Calculated properties

When the (100) surface of Zr2PtGe in P21/m (10.2 Å film) is calculated with HSE06, the calculated bandgap energy is 0.00 eV.